Relaxed structures from a DFT study of the ligand transfer Cl* + Hacnac → acnac* + HCl (acnac = 4-iminopent-2-en-2-olate), which hands acnac to a top Cu atom (originally bonded to 3 Cl) on CuCl(110)

They can include metastable forms and reference structures, such as a clean host or a free molecule. Learned potentials proposed many of the starting structures, and made any amorphous part.

A slab (C5Cl40Cu40H9NO), relaxed in r2SCAN+rVV10 with the first 32 atoms held:
96
Lattice="13.0353 0 0 -4.3451 12.2898 0 0 0 27.5" pbc="T T F"
Cl 12.092 0.632 6
Cl 7.573 3.756 6.148
Cl -0.889 9.803 6.06
Cl 0.627 3.82 6.333
Cl 3.107 6.953 6.313
Cl 5.099 0.715 6.448
Cl 9.608 7.147 6.45
Cl 5.309 10.296 6.463
Cu 8.016 5.711 7.099
Cu 1.366 5.764 7.077
Cu 10.294 0.225 7.222
Cu 11.758 2.483 7.181
Cu 5.871 2.699 7.224
Cu 3.611 8.974 7.188
Cu -2.691 9.455 7.328
Cu -1.094 11.67 7.266
Cu 2.145 3.43 7.918
Cu 6.045 8.844 7.964
Cu 6.531 0.424 8.143
Cu -1.965 7.074 8.071
Cl 1.945 0.923 8.221
Cl 4.275 4.064 8.2
Cu 4.342 6.754 8.201
Cu 12.612 0.35 8.257
Cu 8.169 3.28 8.26
Cl 10.572 4.003 8.264
Cu -0.366 9.421 8.283
Cl 8.449 10.142 8.255
Cl 1.986 10.181 8.281
Cl 8.697 0.835 8.622
Cl 6.624 6.789 8.587
Cl 0.17 7.002 8.607
Cu 5.533 2.917 9.724
Cu 11.829 2.854 9.74
Cu 3.284 9.023 9.739
Cu -1.408 11.965 9.799
Cu -3.136 9.434 9.863
Cl 0.981 3.775 10.042
Cl 5.449 9.88 10.147
Cl 5.317 0.69 10.21
Cl 9.819 7.009 10.169
Cl 3.241 6.819 10.278
Cl 11.861 0.667 10.365
Cl 7.579 3.818 10.36
Cl -0.952 9.876 10.462
Cu 1.041 6.004 10.712
Cu 5.306 12.064 10.705
Cu 7.842 6.096 10.807
Cl 2.249 0.738 11.867
Cl 4.389 3.702 11.859
Cl 10.939 3.857 11.895
Cl 2.36 10.028 11.895
Cl 8.664 9.994 11.925
Cu 2.12 3.901 12.041
Cu 6.325 9.438 12.208
Cu 0.136 0.199 12.324
Cu 5.925 0.302 12.318
Cl 8.531 0.904 12.285
Cu 10.37 6.237 12.256
Cl -0.275 7.008 12.259
Cl 6.327 6.961 12.256
Cu 3.976 5.854 12.414
Cu 8.827 3.531 12.484
Cu 0.297 10.152 12.626
Cu -0.725 2.597 13.228
Cu 1.524 6.053 13.235
Cu 5.415 11.611 13.232
Cu 8.023 5.79 13.327
Cu -3.034 8.809 13.273
Cu 3.97 9.389 13.274
Cu 3.718 0.198 13.566
Cu 5.203 2.418 13.587
Cl 11.812 0.606 14.05
Cl 7.283 3.757 14.049
Cl 0.945 3.904 13.977
Cl 3.258 7.201 14.059
Cl -1.316 10.115 14.086
Cl 9.718 6.883 14.34
Cl 5.808 0.407 14.539
Cl 5.809 9.795 14.45
H 2.457 2.052 14.685
H 1.488 0.663 14.861
O 4.014 3.255 15.026
N 2.38 1.106 15.062
C 4.224 3.03 16.248
C 2.794 1.007 16.368
H 4.973 4.98 16.643
H -1.701 11.199 16.645
H 6.166 3.699 16.763
C 3.664 1.908 16.928
C 5.13 3.961 16.996
H -3.157 12.083 17.075
C -2.065 12.118 17.115
H 3.942 1.752 17.961
H 4.992 3.903 18.074
H -1.745 12.137 18.153

A slab (C5Cl40Cu40H9NO), relaxed in r2SCAN+rVV10 with the first 32 atoms held:
96
Lattice="13.0353 0 0 -4.3451 12.2898 0 0 0 27.5" pbc="T T F"
Cl 12.092 0.632 6
Cl 7.573 3.756 6.148
Cl -0.889 9.803 6.06
Cl 0.627 3.82 6.333
Cl 3.107 6.953 6.313
Cl 5.099 0.715 6.448
Cl 9.608 7.147 6.45
Cl 5.309 10.296 6.463
Cu 8.016 5.711 7.099
Cu 1.366 5.764 7.077
Cu 10.294 0.225 7.222
Cu 11.758 2.483 7.181
Cu 5.871 2.699 7.224
Cu 3.611 8.974 7.188
Cu -2.691 9.455 7.328
Cu -1.094 11.67 7.266
Cu 2.145 3.43 7.918
Cu 6.045 8.844 7.964
Cu 6.531 0.424 8.143
Cu -1.965 7.074 8.071
Cl 1.945 0.923 8.221
Cl 4.275 4.064 8.2
Cu 4.342 6.754 8.201
Cu 12.612 0.35 8.257
Cu 8.169 3.28 8.26
Cl 10.572 4.003 8.264
Cu -0.366 9.421 8.283
Cl 8.449 10.142 8.255
Cl 1.986 10.181 8.281
Cl 8.697 0.835 8.622
Cl 6.624 6.789 8.587
Cl 0.17 7.002 8.607
Cu 11.836 2.829 9.723
Cu 5.497 2.885 9.72
Cu 3.266 8.958 9.701
Cu -3.203 9.327 9.856
Cu -1.222 12.262 9.9
Cl 0.982 3.744 10.064
Cl 5.419 9.9 10.12
Cl 5.36 0.674 10.226
Cl 9.839 6.974 10.169
Cl 3.304 6.791 10.312
Cl 11.862 0.651 10.377
Cl 7.553 3.822 10.368
Cl -1.065 10 10.374
Cu 1.149 5.96 10.665
Cu 5.293 12.076 10.723
Cu 7.834 6.094 10.799
Cl 4.373 3.668 11.834
Cl 10.937 3.885 11.871
Cl 2.287 9.891 11.88
Cl 8.634 9.972 11.949
Cl 2.236 0.814 11.995
Cu 2.115 3.759 12.117
Cl 6.328 7.017 12.246
Cl -0.18 7.099 12.17
Cu 6.287 9.497 12.176
Cl 8.474 0.866 12.295
Cu 10.501 6.255 12.252
Cu 1.828 12.119 12.289
Cu 0.127 0.262 12.379
Cu 8.782 4.034 12.408
Cu 0.132 9.583 12.486
Cu 4.019 5.674 12.663
Cu 1.533 5.983 13.209
Cu 9.732 8.557 13.236
Cu 3.964 9.39 13.245
Cu -0.79 2.588 13.251
Cu 8.194 6.386 13.31
Cu 5.366 11.609 13.255
Cu -0.537 11.905 13.295
Cl 0.835 3.954 13.968
Cl -1.441 9.977 14.023
Cl 11.729 0.604 14.056
Cl 5.437 0.866 14.109
Cu 5.364 3.566 14.052
Cl 3.231 7.197 14.056
Cl 7.463 4.173 14.177
Cl 5.781 9.782 14.449
Cl 10.059 6.769 14.488
H 2.708 1.714 14.922
H 1.382 0.612 15.24
O 3.835 3.256 15.164
N 1.998 1.349 15.547
H 4.306 5.662 16.169
C 3.54 3.689 16.322
C 1.754 2.01 16.673
C 4.334 4.829 16.875
H -0.326 1.71 16.966
H 5.379 4.518 16.959
C 2.501 3.111 17.076
C 0.611 1.515 17.496
H 0.679 0.436 17.647
H 3.977 5.16 17.848
H 2.257 3.553 18.031
H 0.575 2.01 18.462

A slab (C5Cl40Cu40H9NO), relaxed in r2SCAN+rVV10 with the first 32 atoms held:
96
Lattice="13.0353 0 0 -4.3451 12.2898 0 0 0 27.5" pbc="T T F"
Cl 12.092 0.632 6
Cl 7.573 3.756 6.148
Cl -0.889 9.803 6.06
Cl 0.627 3.82 6.333
Cl 3.107 6.953 6.313
Cl 5.099 0.715 6.448
Cl 9.608 7.147 6.45
Cl 5.309 10.296 6.463
Cu 8.016 5.711 7.099
Cu 1.366 5.764 7.077
Cu 10.294 0.225 7.222
Cu 11.758 2.483 7.181
Cu 5.871 2.699 7.224
Cu 3.611 8.974 7.188
Cu -2.691 9.455 7.328
Cu -1.094 11.67 7.266
Cu 2.145 3.43 7.918
Cu 6.045 8.844 7.964
Cu 6.531 0.424 8.143
Cu -1.965 7.074 8.071
Cl 1.945 0.923 8.221
Cl 4.275 4.064 8.2
Cu 4.342 6.754 8.201
Cu 12.612 0.35 8.257
Cu 8.169 3.28 8.26
Cl 10.572 4.003 8.264
Cu -0.366 9.421 8.283
Cl 8.449 10.142 8.255
Cl 1.986 10.181 8.281
Cl 8.697 0.835 8.622
Cl 6.624 6.789 8.587
Cl 0.17 7.002 8.607
Cu 11.828 2.823 9.721
Cu 5.543 2.911 9.708
Cu 3.203 8.912 9.698
Cu -1.282 12.093 9.817
Cu -3.162 9.363 9.851
Cl 0.953 3.784 10.041
Cl 5.401 9.876 10.126
Cl 5.34 0.682 10.221
Cl 9.833 6.986 10.166
Cl 3.323 6.784 10.336
Cl 11.858 0.651 10.376
Cl 7.58 3.806 10.363
Cl -1.002 9.935 10.431
Cu 1.17 6.035 10.672
Cu 5.286 12.043 10.714
Cu 7.834 6.066 10.794
Cl 4.374 3.679 11.823
Cl 2.244 0.796 11.887
Cl 10.899 3.898 11.875
Cl 2.298 9.992 11.929
Cl 8.664 9.971 11.944
Cu 2.105 3.831 12.038
Cu 10.559 6.299 12.249
Cl -0.199 7.069 12.198
Cu 6.293 9.437 12.167
Cu 0.146 0.174 12.333
Cu 6.085 0.199 12.307
Cl 8.504 0.856 12.299
Cl 6.374 7.011 12.267
Cu 8.806 4.098 12.539
Cu 0.227 10.157 12.641
Cu -0.887 2.532 13.191
Cu 1.501 5.999 13.226
Cu 3.949 9.326 13.248
Cu 5.369 11.563 13.238
Cu 8.264 6.521 13.259
Cu 9.894 8.666 13.265
Cu 3.82 0.268 13.467
Cu 5.398 2.414 13.457
Cu 3.85 5.159 13.497
Cl 0.804 3.876 13.91
Cl 7.229 3.921 14.016
Cl 11.8 0.547 14.055
Cl 3.209 7.162 14.146
Cl -1.429 10.186 14.05
Cl 5.773 9.75 14.443
Cl 10.04 6.821 14.505
Cl 5.811 0.472 14.556
H 2.454 2.159 14.569
O 3.98 3.545 14.797
H 1.662 0.686 14.904
N 2.486 1.261 15.047
C 4.165 3.464 16.056
C 2.984 1.29 16.313
H 5.828 4.75 16.288
H 4.272 5.516 16.549
C 4.843 4.603 16.739
H -1.216 11.501 16.688
C 3.763 2.322 16.79
C 2.675 0.096 17.145
H -2.749 12.206 17.18
H 4.078 2.26 17.822
H 4.946 4.452 17.811
H 3.053 0.207 18.158

A slab (C5Cl39Cu40H8NO), relaxed in r2SCAN+rVV10 with the first 32 atoms held:
94
Lattice="13.0353 0 0 -4.3451 12.2898 0 0 0 27.5" pbc="T T F"
Cl 12.092 0.632 6
Cl 7.573 3.756 6.148
Cl -0.889 9.803 6.06
Cl 0.627 3.82 6.333
Cl 3.107 6.953 6.313
Cl 5.099 0.715 6.448
Cl 9.608 7.147 6.45
Cl 5.309 10.296 6.463
Cu 8.016 5.711 7.099
Cu 1.366 5.764 7.077
Cu 10.294 0.225 7.222
Cu 11.758 2.483 7.181
Cu 5.871 2.699 7.224
Cu 3.611 8.974 7.188
Cu -2.691 9.455 7.328
Cu -1.094 11.67 7.266
Cu 2.145 3.43 7.918
Cu 6.045 8.844 7.964
Cu 6.531 0.424 8.143
Cu -1.965 7.074 8.071
Cl 1.945 0.923 8.221
Cl 4.275 4.064 8.2
Cu 4.342 6.754 8.201
Cu 12.612 0.35 8.257
Cu 8.169 3.28 8.26
Cl 10.572 4.003 8.264
Cu -0.366 9.421 8.283
Cl 8.449 10.142 8.255
Cl 1.986 10.181 8.281
Cl 8.697 0.835 8.622
Cl 6.624 6.789 8.587
Cl 0.17 7.002 8.607
Cu 5.274 2.756 9.719
Cu 11.766 2.808 9.755
Cu 3.255 9.014 9.766
Cu -1.403 11.979 9.82
Cu -3.139 9.556 9.878
Cl 0.976 3.722 10.022
Cl 9.836 7.055 10.112
Cl 5.413 9.932 10.111
Cl 5.331 0.591 10.236
Cl 7.39 3.832 10.317
Cl 3.238 6.789 10.262
Cl 11.882 0.641 10.383
Cl -0.963 9.851 10.45
Cu 1.096 5.92 10.727
Cu 5.288 12.106 10.744
Cu 7.888 6.143 10.854
Cl 4.253 3.687 11.768
Cu 8.989 4.062 11.802
Cl 2.282 9.862 11.888
Cl 2.304 0.631 11.968
Cl 11.144 3.829 12.028
Cl 8.645 9.965 11.957
Cu 1.887 3.651 12.072
Cl 6.289 7.06 12.132
Cu 10.279 6.236 12.151
Cu 6.257 9.537 12.185
Cu 6.086 0.191 12.297
Cl 8.45 0.957 12.276
Cl -0.171 6.967 12.281
Cu 4.036 5.892 12.395
Cu 0.203 0.176 12.476
Cu 0.212 9.421 12.629
Cu 5.295 11.649 13.248
Cu 1.594 5.897 13.263
Cu 9.908 8.687 13.275
Cu 3.918 9.374 13.278
Cu -0.52 11.889 13.279
Cu -0.394 2.528 13.373
Cu 7.897 5.911 13.41
Cu 5.264 4.083 13.702
Cl 11.697 0.623 13.994
Cl 3.269 7.155 14.088
Cl -1.355 9.85 14.139
Cl 1.215 3.805 14.191
Cl 9.829 6.683 14.28
Cl 5.637 0.093 14.438
Cl 5.751 9.82 14.433
O 6.561 5.152 14.671
H 3.838 2.358 15.081
N 4.489 3.13 15.174
C 6.504 5.206 15.986
H 7.283 7.187 16.097
C 4.799 3.383 16.411
H 8.439 5.934 16.531
C 7.392 6.232 16.617
C 5.713 4.415 16.784
H 3.454 1.879 17.16
C 4.198 2.582 17.531
H 7.157 6.37 17.67
H 5.807 4.593 17.847
H 4.979 2.022 18.05
H 3.73 3.24 18.266
